First-principles data

Calculations on BaRhZn$_2$ (No. 160) with PET-OMat-S (machine-learned potential) yield an atomic volume of 24.6 Å³ per atom.

With r2SCAN, we obtain for Ag substituting for V in VRh (P4/mmm) (1 in 16) a substitutional energy of 1.49 eV.

With HSE06, we obtain for Mg substituting for Li in layered LiRhO2 (R-3m) (1 in 13) (remark: doubtful: it includes the strain energy of another functional's geometry) a substitutional energy of 0.93 eV.

Calculations on the (0001) facet of Rh$_3$Ga$_2$Al$_2$ (No. 166) (20.2-Å-thick slab) with WC yield an average DOS within approximately ±0.2 eV of the Fermi level of 0.488 states/eV per atom.

With HSE06, we obtain for a thin (10$\bar{1}$0)-oriented layer of Y$_6$GaAs$_2$ (ca. 14 Å thick, in the ordered crystal's own setting, outermost Y sites occupied by La) an average DOS within approximately ±0.2 eV of the Fermi level of 0.792 states/eV per atom.

Calculations on the (100) facet of AuCu (No. 141) (11.3-Å-thick slab) with r2SCAN+D3(BJ)-ATM yield a computed E$_{gap}$ of 0.00 eV.

Calculations on In$_4$PAsSb$_2$ (No. 156) with r2SCAN+rVV10 (remark: doubtful: it includes the strain energy of another functional's geometry) yield an E$_f$ of -0.22 eV/atom.

With HSE06, we obtain for Zr3AuN (Pm-3m) an atomic volume of 17.4 Å³ per atom.